ordered NaCl0.75Br0.25 (P4/mmm) by SevenNet-0 (machine-learned potential) => formation enthalpy -1.67 eV per atom
ordered Sn0.5Ge0.25Si0.25 (P3m1) by GGA-PBE => formation enthalpy 0.11 eV per atom
CsScCoF6 (Imma) by PBE+U => formation enthalpy -3.42 eV per atom
Co2Fe (I4/mmm) by r²SCAN (remark: doubtful: it includes the strain energy of another functional's geometry) => formation enthalpy -0.02 eV per atom
inverse Heusler Mn2CoAl by GGA-PBE (remark: doubtful) => formation enthalpy -0.29 eV per atom
delafossite silver aluminium oxide (R-3m) by SevenNet-0 (machine-learned potential) => formation enthalpy -1.98 eV per atom
TaNbN2 (Pc) by LAK (remark: doubtful: it includes the strain energy of another functional's geometry) => formation enthalpy -1.13 eV per atom
B2NSb (C2/m) by LDA (remark: doubtful: it includes the strain energy of another functional's geometry) => formation enthalpy -0.01 eV per atom
Sn2PbSi (R3m) by GGA-PBEsol => formation enthalpy 0.24 eV per atom
Cu3Al3N2F6 (P-4m2) by GGA-PBE => formation enthalpy -1.62 eV per atom
ordered Sn0.5Si1.5GeC (Pm) by PET-OMat-S (machine-learned potential) => formation enthalpy 0.21 eV per atom
Ga2AlN2Sb (P3m1) by PET-OMat-S (machine-learned potential) => formation enthalpy -0.41 eV per atom
MoMn3Zn4 (P4/mmm) by PET-OMat-S (machine-learned potential) => formation enthalpy 0.11 eV per atom
magnesium germanium nitride (P3m1) by SevenNet-l3i5 (machine-learned potential) => formation enthalpy -0.41 eV per atom
LiSbSe2 (R-3m) by PET-MAD-S 1.6 (machine-learned potential) => formation enthalpy -0.70 eV per atom
VSn2 (P6222) by optB86b-vdW (remark: doubtful: it includes the strain energy of another functional's geometry) => formation enthalpy 0.10 eV per atom
ordered Zr0.25Hf0.75Si (Cmc21), Cmc21 order with 40% unlike pairs by r²SCAN => formation enthalpy -0.89 eV per atom
CrCo2BSi (Cmcm) by GGA-PBE => formation enthalpy -0.15 eV per atom
Cu2ZnPbS4 (I-4) by PET-OMat-S (machine-learned potential) => formation enthalpy -0.38 eV per atom
ordered In0.5Ga0.5S0.5Se0.5 (P-6m2) by PBE+D3(BJ) => formation enthalpy -0.55 eV per atom
ordered Sc0.5Al0.5N (P3m1) by GGA-PBEsol => formation enthalpy -1.51 eV per atom
indium monoiodide (P63/mmc) by PET-OMAD-S (machine-learned potential) => formation enthalpy -0.43 eV per atom; vs measured: InI (Cmcm): formation enthalpy -116.3 kJ/mol (298 K)
Ti3Co3Ge2Si (P-62m) by PW91 (remark: doubtful: it includes the strain energy of another functional's geometry) => formation enthalpy -0.65 eV per atom
ordered In0.5Al0.5B2Sb3 (Cm) by GGA-PBE => formation enthalpy 0.42 eV per atom
AgScOSe (Pmm2) by MACE-MPA-0 (machine-learned potential) (remark: doubtful: it includes the strain energy of another functional's geometry) => formation enthalpy -1.34 eV per atom
In2Al5As5Sb2 (R3m) by LDA => formation enthalpy -0.30 eV per atom
CoNi2Si6 (P-3m1) by LDA (remark: doubtful: it includes the strain energy of another functional's geometry) => formation enthalpy -0.52 eV per atom
Li3VO3 (Fmm2) by PBE+U => formation enthalpy -2.12 eV per atom
MgSnCTe (R3m) by rSCAN (remark: doubtful: it includes the strain energy of another functional's geometry) => formation enthalpy 0.47 eV per atom
ScB3N4 (P-43m) by GGA-PBEsol => formation enthalpy -0.80 eV per atom
Y2PbTiO6 (R32) by MACE-MPA-0+D3(BJ) (machine-learned potential) => formation enthalpy -2.85 eV per atom
Zr4CN3 (Pm-3m) by GGA-PBE => formation enthalpy -1.59 eV per atom